Q: What does r2SCAN+SOC give for RuIrCu3Al5 (space group Cm) (remark: doubtful: it includes the strain energy of another functional's geometry)?
A: The heat of formation is -0.5 eV per atom.